Simulation summary

Nb-V-Ni compound NbVNi (space group Amm2), point defect Ta_V (site 1 of 3), 1/12 substitution by DFT (PBEsol) → density of states within about 0.4 eV of the Fermi level 1.129 states/eV per atom
Hf-Rh-In compound Hf3Rh2In3 (space group P31m), neutral point defect V_In, 48-atom simulation cell by rev-vdW-DF2 → density of states within about 0.4 eV of the Fermi level 0.488 states/eV per atom
iridium germanide IrGe4 (space group P3121), point defect Re_Ge (site 2 of 3), 1/24 substitution by HISS → density of states within about 0.4 eV of the Fermi level 0.203 states/eV per atom
Ag-Al compound AgAl6 (space group R-3m), point defect Pb_Ag, 1/4 substitution by HSE06 hybrid DFT → density of states within about 0.4 eV of the Fermi level 0.317 states/eV per atom
Ta-Nb compound Ta11Nb (space group Cmmm), point defect Pb_Ta (site 2 of 5), 9.09% Pb doping by optB86b-vdW → density of states within about 0.4 eV of the Fermi level 0.970 states/eV per atom
YCu2Ga2 (space group I4/mmm), neutral Y-on-Ga antisite, 25-atom cell by DFT-LDA → density of states within about 0.4 eV of the Fermi level 0.504 states/eV per atom
Pt-Cu-Al compound Pt2Cu3Al4 (space group P2/m), neutral point defect V_Pt (site 2 of 2), 36-atom simulation cell by HISS → density of states within about 0.4 eV of the Fermi level 0.275 states/eV per atom
niobium palladium silicide NbPdSi (space group Pnma), point defect Li_Si, 12.5% Li doping by rev-vdW-DF2 → density of states within about 0.4 eV of the Fermi level 0.546 states/eV per atom
cobalt nickel silicide Co2Ni3Si10 (space group I4/mmm), point defect Ge_Si (site 1 of 3), 2.5% Ge doping by DFT (PBEsol) → density of states within about 0.4 eV of the Fermi level 0.185 states/eV per atom
Au-In compound AuIn2 (space group Fm-3m), point defect Ti_In, 1/16 substitution by HSE12s → density of states within about 0.4 eV of the Fermi level 0.347 states/eV per atom
Ti-Nb-Al compound TiNb2Al9 (space group Fmmm), point defect Ge_Al (site 4 of 4), 1/27 substitution by r²SCAN+rVV10 → density of states within about 0.4 eV of the Fermi level 0.242 states/eV per atom
Co-Ag-Al compound CoAgAl3 (space group P3m1) by r2SCAN meta-GGA → density of states within about 0.4 eV of the Fermi level 0.293 states/eV per atom
PdAu14In (space group Amm2), neutral Au vacancy (site 4 of 7), 32-atom cell by optPBE-vdW → density of states within about 0.4 eV of the Fermi level 0.291 states/eV per atom
indium selenide In3Se4, point defect Pb_In (6-fold site) in a sheet, 1/12 substitution by DFT-LDA → density of states within about 0.4 eV of the Fermi level 0.182 states/eV per atom
Ta2N (space group P-31m), P substituting for N (site 2 of 2), 1 in 9 by r²SCAN+SOC → density of states within about 0.4 eV of the Fermi level 0.367 states/eV per atom
Al2TeS (space group P4/mmm) by DFT-LDA → density of states within about 0.4 eV of the Fermi level 0.349 states/eV per atom, energy of mixing from AlTe and AlS in the Fm-3m structure 108.9 meV/atom